CHC* + O* -> C2* + OH* on Co (0001) by RPBE//rev-vdW-DF2 -> activation barrier from the separately adsorbed reactants 1.52 eV
dissociation of adsorbed SiHF into adsorbed SiF and H on Si/Ti-terminated C54 TiSi$_{2}$(131) (a < b < c setting) by rev-vdW-DF2 (remark: not checked against measurements) -> reaction energy (each species adsorbed separately) 0.15 eV
a-InGaZnO$_{4}$ at a low density of 5.24 g/cm³, O atom (bonded to 1 In, 1 Ga and 1 Zn; 3.02 Å from the defect) at an O vacancy (charge +2; the missing O was bonded to 2 In and 1 Ga; nearest metals In at 2.4 Å, Ga at 2.5 Å, In at 2.6 Å, Ga at 3.2 Å and In at 3.4 Å) by LAK on r2SCAN geometries (remark: such values missed their lab check; a learned potential made the glass) -> quadrupole coupling C_Q of ¹⁷O 5.02 MHz
the third intermediate in the aqueous cleavage of the Sn-O bond of Sn(OH)3-OSi(OH)3 (a cluster model of a silicate of Sn) by HF2⁻, 3 further explicit waters, etchant at 1 mol/L, a path on which the metal first binds the new group; at this point: with the bond whole and a new group other than water on the metal by B3LYP-D4/C-PCM -> Sn-O distance (bond to the leaving group) 2.263 Å
LaBr$_{3}$ → LaBr$_{2}$ + Br (gas phase) by PBE0-D3(BJ)//ωB97X-D3(BJ) (remark: not checked against measurements) -> bond dissociation energy at 0 K 4.63 eV
methylated a-SiO$_{2}$ (SiOCH model) with 2.8 Si-CH$_{3}$ and 1.4 OH per nm², reaction O-[C3H9Si]* + RuCpEt(CO)2 → O-Ru(C5H5)(CO)2* + [C3H9Si]Et (RuCpEt(CO)2 = dicarbonyl(cyclopentadienyl)(ethyl)ruthenium) at a full inhibitor layer of (dimethylamino)trimethylsilane (bound by SiMe3(NMe2) + H* → SiC3H9* + C2H7N; 0.7 per nm²), A = 1.45 nm², P = 10 Pa by transition-state theory on HSE06-D3(BJ)//r2SCAN+rVV10 (remark: not checked against measurements; a higher saddle may lie on the way; a spectator ligand has slipped on or left its metal; one patch of a glass that a learned potential made; the slab may have a lower form; with estimated vibrations) -> log10 of the net rate per site in s⁻¹, ignoring competing reactions (150 °C) -38.6, log10 of the net rate per site in s⁻¹, ignoring competing reactions (250 °C) -31.5, log10 of the net rate per site in s⁻¹, ignoring competing reactions (350 °C) -26.7
gaseous MoCl2(OMe), name: dichloro(methoxo)molybdenum by CCSD(T)//ωB97X-D3(BJ) (remark: not checked against measurements) -> vertical ionization energy 8.64 eV, adiabatic ionization energy 7.96 eV, vertical electron affinity 1.11 eV, adiabatic electron affinity 1.69 eV, anion vertical detachment energy 2.65 eV
an O vacancy in amorphous In-Ga-Zn oxide (In:Ga:Zn = 3:2:1), 174-atom sample no. 4 by HISS + transition-state theory with r2SCAN prefactors (remark: a learned potential made the glass; not checked against measurements; corrected for the glass's own relaxation; a lower path may be missing) -> log10 of the defect's diffusivity in cm²/s (charge +2, at 100 °C) -25.2, log10 of the defect's diffusivity in cm²/s (charge +2, at 200 °C) -20.1, log10 of the defect's diffusivity in cm²/s (charge +2, at 300 °C) -16.8, log10 of the defect's diffusivity in cm²/s (charge +2, at 400 °C) -14.4
SiH$_{2}$Cl$_{2}$ adsorbed on the Si-precovered (2.6 nm⁻²), Ni/Si-terminated (111) surface of NiSi, 1.16 nm² of surface per periodic cell by rev-vdW-DF2 (remark: this method missed its lab check on clean surfaces) -> adsorption energy (negative if bound) -0.40 eV, change in adsorption energy from the clean surface (positive if weaker) 0.00 eV
a-Si$_{3}$N$_{4}$ with 4.3 NH$_{2}$/nm² and 4.3 NH/nm², reaction [C4H7O2]* + HfCl4 → Cl* + [C4H7O2]HfCl3 at a full inhibitor layer of butanoic acid (bound by nPrCOOH + NH2* → C4H7O2* + NH3; 4.3 per nm²), less one molecule per cell,, cell footprint 1.16 nm² by r2SCAN+rVV10 (remark: an unconfirmed saddle; one patch of a glass that a learned potential made; the slab has a lower form) -> reacting Hf-O distance at the transition state 2.30 Å, reacting Cl-Si distance at the transition state 2.73 Å, reacting Hf-Cl distance at the transition state 2.45 Å, reacting O-Si distance at the transition state 2.17 Å
Al(MeCp) adsorbed on Al/Sc-terminated Al3Sc(111) by optB88-vdW//rev-vdW-DF2 (remark: the same calculation in rev-vdW-DF2 missed its lab check on binding energies) -> harmonic free energy of adsorption at 10 Pa (200 °C) -0.53 eV, harmonic free energy of adsorption at 10 Pa (300 °C) -0.27 eV, harmonic free energy of adsorption at 10 Pa (400 °C) -0.02 eV
gas-phase reaction TiCl4 + cyclo[CH2SiH2CH2SiH2] → Ti(CH2SiH2CH2SiH2Cl)Cl3, second reactant: a molecular model of a carbosilane ring of two Si; surface modeled: a low-k organosilicate by r2SCAN-D4//ωB97X-D3(BJ) (remark: not checked against measurements; another of the model's groups binds in the highest saddle, which may lie too low) -> activation enthalpy at 298 K (from separated reactants, singlet path) 125.6 kJ/mol